Simulation summary

Au on Si's site next to C on Si's site in diamond cubic Si (space group Fd-3m) (charge 0, spin 1/2, about Cs symmetry, nucleus: Si with 4 Si at 2.35 to 2.37 Å, 3.88 Å from the atom with the most spin, mean of 2 alike) was studied in HSE06 (remark: the isotropic part lacks core polarization), where its isotropic HFCC of ²⁹Si equals -24.1 MHz and its anisotropic ²⁹Si hyperfine constant b (A∥ = a + 2b) equals -4.69 MHz.
Within PBEsol on HSE06 geometries, a nearest-neighbor V_Si–As_Si pair in 4H-SiC (space group P6_3mc, hexagonal) (4H polytype, charge -1, spin 1, on the quasi-cubic site of Si and the quasi-cubic site of Si, about C1 symmetry, nucleus: Si with 4 C at 1.83 to 1.90 Å, 1.83 Å from the atom with the most spin, the higher in isotropic coupling's size of 2 such) (remark: the isotropic part lacks core polarization) is found to have an isotropic HFCC of ²⁹Si of 12.1 MHz and an anisotropic ²⁹Si hyperfine constant b (A∥ = a + 2b) of 0.06 MHz.
Within DD-PBE0 on HSE06 geometries, the point defect Sb_N in β-Si3N4 (charge -3, spin 1/2, on the N site with 3 Si at a mean 1.74 Å, about C1 symmetry, nucleus: Si with 2 N at 1.78 to 1.79 Å, 1 Sb at 2.39 Å and 1 Si at 2.40 Å, 2.39 Å from the atom with the most spin) (remark: this charge is never the stable one; the isotropic part lacks core polarization) is found to have an isotropic HFCC of ²⁹Si of -110 MHz and an anisotropic ²⁹Si hyperfine constant b (A∥ = a + 2b) of -7.38 MHz.